Computed values

| formula | symmetry | case | method | remark | result |
|---|---|---|---|---|---|
| BaMgAu2Zn | I-4m2 | - | PET-OMAD-S (machine-learned potential) | - | volume 23.1 Å³ per atom |
| HfPdSi | P31m | neutral Pd-on-Si antisite (next to 3 Hf and 6 Pd), 27-atom cell, from the pure elements | r²SCAN | - | formation energy 0.92 eV |
| Sr2Mg6Sn3 | P31m | Sn(Mg)^{0} center (10-fold site), simulation box of 33 atoms | r²SCAN | - | density of states within about 0.4 eV of the Fermi level 0.271 states/eV per atom |
| hafnium zirconate (HfZrO4) | I4_1/amd | (110)-oriented surface, 7.1 Å thick | HSE12s | - | electron affinity 1.44 eV |
| HfTi5Ga6 | Immm | neutral Hf-on-Ga antisite (next to 4 Ga, 2 Hf and 6 Ti), 36-atom cell | HSE06 | - | density of states within about 0.4 eV of the Fermi level 0.532 states/eV per atom |
| RhSn2 | I4/mcm | - | AM05 | - | density of states within about 0.4 eV of the Fermi level 0.369 states/eV per atom |
| RuNiCu | P3m1 | Ag(Ru) center, sublattice concentration 1/9 | r2SCAN-L | doubtful: it includes the strain energy of another functional's geometry | substitution energy 0.63 eV |
| Hf2SnS5Se | P3m1 | P(Se) center, sublattice concentration 1/4 | r2SCAN+D3(BJ) | doubtful: the moment doesn't fit the electron count, so bands are partly filled on this k-mesh | net spin moment of the cell 0.753 μB; largest spin moment on one atom 0.154 μB |
| Na2SnBr4 | Cmmm | - | HSE06 | - | lattice constant a 8.522 Å; lattice constant b 12.24 Å; lattice constant c 4.311 Å |
| Ba3In2As4 | C2/m | Sn(In) center, sublattice concentration 1/6 | HSE06 | - | calculated gap between filled and empty levels 0.000 eV |
| Hf5Sn4 | P63/mcm | neutral Sn-on-Hf antisite (14-fold site), 36-atom cell | r2SCAN+SOC | - | density of states within about 0.4 eV of the Fermi level 0.479 states/eV per atom |
| ZrNb2Mo2 | - | (001) film, about 9 Å thick (on the ordered crystal's own axes), with Cr for the outermost Mo | HSEsol | - | density of states within about 0.2 eV of the Fermi level 0.599 states/eV per atom; spin polarisation near the Fermi level -12.98 %; largest spin moment on one atom 3.650 μB |
| CoGa2Al6 | Immm | - | MACE-MPA-0 (machine-learned potential) | - | bulk modulus 77 GPa |
| YSc5Ga6O18 | P3 | - | MACE-MPA-0 (machine-learned potential) | - | transverse speed of sound in a polycrystal 4.000 km/s; elastic Debye temperature 589.1 K |
| Cr2NbMoN4 | P3m1 | neutral Cr vacancy (site 2 of 2), 32-atom cell | r2SCAN+rVV10 | doubtful: the cells may be in different spin or electronic states, so their differences needn't come from the stated change | density of states within about 0.4 eV of the Fermi level 0.313 states/eV per atom; net spin moment of the cell 6.255 μB |
| antiperovskite Sr3NSb | Pm-3m | - | LDA | - | volume 26.1 Å³ per atom |
| Rb2Li2Zn2TeS3 | C2 | - | HSE06 | - | calculated band gap 3.02 eV |
| WPt2 (001) | Cmcm | 9.0 Å thick | HSE03 | - | calculated band gap 0.00 eV |
| AgBSe2 | - | Ga(B) center in a sheet, sublattice concentration 1/8 | HSE06 | - | substitution energy -1.04 eV |
| RuTlF6 | R-3 | - | rev-vdW-DF2 | - | calculated widest gap near the Fermi level 0.812 eV; calculated gap between filled and empty levels 0.812 eV |
| Sc5Ru4In (110) | P4/mmm | 9.1 Å thick | HSE06 | - | work function 3.98 eV |
| MoPtPd | - | (110) thin film, thickness: approx. 11 Å, indexing: ordered cell, substitution: Au for outermost Pd | SG4 | - | work function 5.15 eV |
| In4HgSeTe2 | P2/m | Ga(Hg) center, sublattice concentration 1/4 | r2SCAN+SOC | - | density of states within about 0.4 eV of the Fermi level 0.336 states/eV per atom |
| sodium manganese orthosilicate (Na2MnSiO4) | Pc | - | r²SCAN | - | largest spin moment on one atom 4.178 μB |
| Pb4SnSe2Te3 | Imm2 | - | r²SCAN | - | lattice constant a 4.488 Å; lattice constant b 6.397 Å; lattice constant c 22.50 Å; density 7.649 g/cm³; mean distance to the nearest neighbour 3.119 Å; mean distance from Pb to its 6 nearest neighbours 3.199 Å |
| Ta2BP (11-20) | P6_3/mmc | 8.3 Å thick | PBEsol | - | calculated band gap 0.00 eV |
| Ti4SnTe8 | R-3m | N(i)^{0} center, simulation box of 26 atoms | r²SCAN | doubtful: the moment doesn't fit the electron count, so bands are partly filled on this k-mesh | net spin moment of the cell 0.766 μB; largest spin moment on one atom 0.567 μB |
| Y8GeAs4S3 | R-3m | Al(As) center (site 2 of 2), sublattice concentration 1/8 | r²SCAN | - | lattice constant a 8.135 Å; lattice constant c 19.88 Å; mean distance from the doped site to its 6 nearest neighbours 2.911 Å; change in volume per atom 0.711 % |
| Sc2Fe2CSn2 (010) | C2/m | 8.4 Å thick | HSE06 | - | calculated band gap 0.00 eV |
| MoNi2Cu (110) | P4/mmm | 5.5 Å thick | SevenNet-0 (machine-learned potential) | - | surface energy 2.34 J/m² |
| Zr2Ta2MoC5 | Imm2 | Se(C) center (site 2 of 5), sublattice concentration 1/15 | rev-vdW-DF2 | doubtful: it includes the strain energy of another functional's geometry | substitution energy 1.39 eV |
| CaAuAl | P4/nmm | (100) surface, 6.4 Å film | r²SCAN | - | density of states within about 0.2 eV of the Fermi level 0.642 states/eV per atom |